First-principles data

monoclinic Nb2K3AsSe11 in #9 / DFT-r2SCAN / calculated direct gap Eg^dir: 1.52 eV
orthorhombic In4Se3 (indium selenide) in #58 / B3LYP (remark: it relaxed far from the starting structure) / average volume per atom: 32.5 Å3/atom